In experiments on MgO (magnesia, Fm-3m), the band gap is 7.8 eV.
Q: What does r2SCAN+SOC give for MgO (P4/mmm)?
A: The computed band gap is 2.33 eV.

Task: estimate the PBE0@PBE result for GeSiO4 (I-4) (-3% strain along the [100] axis, no transverse cell relaxation).
Answer: computed band gap 7.31 eV

Task: estimate the HSE06@PBE result for Sn2Ge2SeTe3 (Cm) (+1.5% strain along the [001] axis, no transverse cell relaxation).
Answer: computed band gap 0.42 eV

Task: estimate the DFT (PBE) result for Nb3AsP2 (Cm) (under biaxial strain of +1.5% in the (001) plane).
Answer: computed band gap 0.00 eV

Task: estimate the DFT (PBE) result for CdMg5Te6 (C2).
Answer: computed band gap 0.41 eV

When ZrSiO4 (amorphous) is measured, the band gap is 6.0 eV.
Task: estimate the GW (G0W0@LDA) result for zirconium silicate (Cmmm).
Answer: computed band gap 3.45 eV

Q: What does DFT (r2SCAN) give for PbZnSeTe (R3m)?
A: The computed band gap is 0.59 eV.

Task: estimate the HSE06@PBE result for WMoTe4 (P-6m2).
Answer: computed band gap 1.15 eV

Task: estimate the hybrid DFT (HSE06) result for iridium monosilicide (P2_13).
Answer: computed band gap 0.00 eV

Task: estimate the GW (G0W0@PBE) result for alpha-sodium aluminate.
Answer: computed band gap 7.33 eV

Task: estimate the DFT (PBE) result for HfZr2TiO8 (Pm) (under biaxial strain of +3% in the (001) plane).
Answer: computed band gap 3.09 eV

Task: estimate the HSE06@PBE result for Li2ZrMoO6 (R3).
Answer: computed band gap 4.46 eV